DFT results

At the r²SCAN level, BeHg2Zn2Se5 (I-4m2) shows a volume of 24 Å³/atom.
At the evGW@r2SCAN level, Sr2SbSnP (P21/m) (on the lattice of Sr2SbSnAs) shows a computed smallest direct gap of 1.496 eV.